Calculated properties

r²SCAN gives LaGdNiAu (Amm2, No. 38) a crystallographic density Dx of 9.55 g cm⁻³, an energy above the lowest-energy combination of other phases of 53 meV per atom, an energy of cohesion of 4.56 eV atom⁻¹ and a DOS at the Fermi level of 0.69 per eV per atom.

PBE predicts that PrLuTe3 (Cmcm, No. 63) has a crystallographic density Dx of 7.07 g cm⁻³ and an energy above the lowest-energy combination of other phases of 10 meV per atom.

r²SCAN predicts that Sr2Ag2In (P4/mbm, No. 127) has a crystallographic density Dx of 5.82 g cm⁻³, an energy above the lowest-energy combination of other phases of 53 meV per atom, an energy of cohesion of 2.69 eV atom⁻¹ and a DOS at the Fermi level of 0.57 per eV per atom.

r²SCAN predicts that K2Mn3FeSb4 (Cmme, No. 67) has a crystallographic density Dx of 4.75 g cm⁻³, an energy of cohesion of 2.96 eV atom⁻¹ and a DOS at the Fermi level of 0.35 per eV per atom.

r²SCAN predicts that NaZn2AlS4 (I-42m, No. 121) has a crystallographic density Dx of 3.05 g cm⁻³, an energy above the lowest-energy combination of other phases of 52 meV per atom and an energy of cohesion of 3.58 eV atom⁻¹.

r²SCAN predicts that Ti4Si2O11 (P-1, No. 2) has a crystallographic density Dx of 3.87 g cm⁻³, an energy above the lowest-energy combination of other phases of 33 meV per atom, an energy of cohesion of 6.63 eV atom⁻¹ and a DOS at the Fermi level of 0.08 per eV per atom.

PBE predicts that Pd2MnIn (I4/mmm) has a crystallographic density Dx of 9.63 g cm⁻³, an energy above the lowest-energy combination of other phases of 31 meV per atom, an energy of cohesion of 3.78 eV atom⁻¹ and a DOS at the Fermi level of 0.45 per eV per atom.

PBE predicts that Rb2AcUSe4 (R-3m) has a crystallographic density Dx of 5.72 g cm⁻³, an energy above the lowest-energy combination of other phases of 22 meV per atom, an energy of cohesion of 4.24 eV atom⁻¹ and a DOS at the Fermi level of 0.57 per eV per atom.

r²SCAN gives Ti2N (P-3m1) a crystallographic density Dx of 4.93 g cm⁻³, an energy of cohesion of 6.15 eV atom⁻¹ and a DOS at the Fermi level of 0.75 per eV per atom. When Ti2N (P42/mnm) is measured, the density is 4.913 g/cm³ (X-ray density).

r²SCAN predicts that CoRhO4 (P2/m, No. 10) has a crystallographic density Dx of 6.64 g cm⁻³, an energy above the lowest-energy combination of other phases of 10 meV per atom, an energy of cohesion of 4.61 eV atom⁻¹ and a DOS at the Fermi level of 0.26 per eV per atom.

r²SCAN predicts that Nd3MnAlS7 (P6_3, No. 173) has a crystallographic density Dx of 4.60 g cm⁻³ and an energy above the lowest-energy combination of other phases of -12 meV per atom.

r²SCAN predicts that Cs3Mg2F7 (I4/mmm, No. 139) has a crystallographic density Dx of 4.76 g cm⁻³, an energy above the lowest-energy combination of other phases of 25 meV per atom and an energy of cohesion of 4.36 eV atom⁻¹.